compound  symmetry  case  theory  remark  result  observed
Cs3ZnH5  I4/mcm, tetragonal  Li_{i}, in equilibrium with the phases into which the crystal would decompose  r²SCAN with HSE06 band edges  further charges may be stable  formation energy with Fermi level at valence band top (charge +1) -1.25 eV; formation energy with Fermi level at valence band top (charge 0) 2.07 eV  -
quartz (silica)  P3_221, trigonal  F_{i}–F_{i}  HSE  the host may rearrange around F_i–F_i(0); F_i(+1) can rearrange into a lower defect; F_i can rearrange into a lower defect  binding energy (positive if they attract) (Fermi level at the valence band's top) 0.46 eV  -
gallium nitride  -  Ca_{Ga}–Va_{Ga}  r²SCAN  Ca_Ga–v_Ga can rearrange into a lower defect  metastable transition level above valence band (-2/-3) 1.61 eV  -
β-silicon nitride  -  Ge_{Si}–O_{i}  HSE  -  binding energy (positive if they attract) (Ge_Si(0) + O_i(0) → Ge_Si–O_i(0)) 0.01 eV  -
Ca3Ti2O7  Cmc21  neutral O vacancy, site 4a at 0 0.32 0.55, O-rich  r²SCAN  -  formation energy 5.34 eV  -
Ca2ZnN2  I4/mmm  Mn on Zn's site  r²SCAN with HSE06 band edges  further charges may be stable  unpaired electrons (charge +1) 2; unpaired electrons (charge 0) 1  -
L12 Fe3Ga  -  isolated Si solute atom  r²SCAN  it replaces Ga  heat of solution at saturation -0.02 eV; change of volume -2.7 Å³ per solute atom; solute moment -0.2 μB  -
SrMnAsF(101) surface  P4/nmm, tetragonal  outermost layer Sr, subsurface MnF, from the bulk band edges  HSE  -  electron affinity 1.00 eV  -
delta-tantalum nitride(331) surface  Fm-3m, cubic  outermost layer N, subsurface Ta  r²SCAN  -  work function 4.32 eV  TaN (phase not stated): work function 4.3 eV (film, approximate, gate metal)
Ba2Bi2O5  P2_1/c, monoclinic  Va_{O}, site 4e at 0.31 0.73 0.96  DD-RSH-CAM  further charges may be stable  transition level above valence band (+2/0) 2.52 eV; transition level below conduction band (+2/0) 1.31 eV  -
EuAl2(100) surface  Fd-3m, cubic  outermost layer half a plane of Al, subsurface Eu  r²SCAN  -  moment within spheres of topmost atoms (Eu) 6.99 μB  -
Ca4ScZn5  P4/mmm  (110) surface, ending in Ca4ScZn5 over Ca4ScZn5  r²SCAN  -  outer atoms move out from slab middle (Ca) 0.20 Å; outer atoms move out from slab middle (Sc) -0.29 Å; outer atoms move out from slab middle (Zn) -0.19 Å  -
Sr2PO3N  Pnma, orthorhombic  C_{N}  r²SCAN with HSE06 band edges  -  unpaired electrons (charge +1) 2; unpaired electrons (charge 0) 1; unpaired electrons (charge -1) 0.00  -
Ba2SrO3  Immm, orthorhombic  Li_{Sr}  r²SCAN with HSE06 band edges  -  emission width at 300 K (electron capture at charge 0) 0.49 eV  -
CsSbS2(100) surface  P2_1/c, monoclinic  outermost layer Sb, subsurface S, from the bulk band edges  HSE  -  ionization energy 5.08 eV  -
YPd2Sb(111) surface  Fm-3m, cubic  outermost layer half a plane of Sb, subsurface Pd  r²SCAN  -  surface energy 1.04 J/m2  -
SrSbS2F  P-1  N on S's site, site 2i at 0.16 0.38 0.38, in the growth that favours it most  r²SCAN+rVV10 with HSE06 band edges  -  formation energy with Fermi level in mid gap 2.73 eV  -
Mg3VO4(010) surface  Cmmm, orthorhombic  outermost layer MgVO2, subsurface Mg2O2, from the bulk band edges  r²SCAN+U  -  electron affinity -0.24 eV  -
lacunar spinel AlMo4S8(111) surface  F-43m, cubic  outermost layer Mo, subsurface 3 S, from the bulk band edges  r²SCAN  -  ionization energy 3.59 eV  -
LiTbO2(100) surface  Pnma, orthorhombic  outermost layer O, subsurface Tb  r²SCAN  -  surface energy 1.42 J/m2  -
Cs2SnI6  Fm-3m  (110) surface, ending in half a plane of I over Cs2SnI2, from the bulk band edges  r²SCAN+rVV10  -  electron affinity 5.94 eV  -
GdGa(110) surface  Cmcm, orthorhombic  outermost layer Gd, subsurface Ga  r²SCAN  -  tensile surface stress averaged over directions 0.1 N/m  -
CoPdMnAl  Fm-3m, cubic  random-alloy phase  r²SCAN  -  mean nearest neighbour distances (Co–Mn) 2.53 Å; mean nearest neighbour distances (Co–Al) 2.54 Å; mean nearest neighbour distances (Pd–Mn) 2.62 Å; mean nearest neighbour distances (Pd–Al) 2.61 Å  -
CdZnSe2  R3m  F on Se's site, site 3a at 0 0 0.62  r²SCAN+rVV10 with HSE06 band edges  -  emission width at 300 K (hole capture at charge -1) 0.38 eV  -
Mg3P2  Ia-3  Sc on Mg's site  r²SCAN with HSE06 band edges  further charges may be stable  transition level above valence band (+1/0) 2.05 eV; transition level below conduction band (+1/0) 0.19 eV  -
wolframite-type ScTaO4  P2/c  Co on Sc's site, in the growth that favours it most  r²SCAN with HSE06 band edges  -  formation energy with Fermi level in mid gap 0.34 eV  -
Cu2Ti3O8  C2/m  (110) surface, ending in O over O and Cu, from the bulk band edges  r²SCAN  -  electron affinity 5.89 eV  -
anatase titanium dioxide  -  zinc hopping between interstitial positions, doubly positive  HSE  this method missed its lab check  migration barrier (in all three dimensions) 0.67 eV  -
Ti3N  R-3c  (11-23) surface, ending in 2 Ti over Ti  r²SCAN  -  work function 4.09 eV  -
Rb2ZnH4  Pnma  (100) surface, ending in Rb over H, from the bulk band edges  HSE  -  ionization energy 4.41 eV  -
Ba5SrO6  C2/m, monoclinic  La_{Sr}, in the growth that favours it most  r²SCAN with HSE06 band edges  Its formation energy is below zero at every Fermi level, so either the crystal takes up this defect in bulk, or a competing phase that would limit it isn't listed  formation energy with Fermi level in mid gap -1.87 eV  -
HfNb2Te6  C2/m, monoclinic  -  r²SCAN+rVV10  -  volume 28.0 Å³/atom  -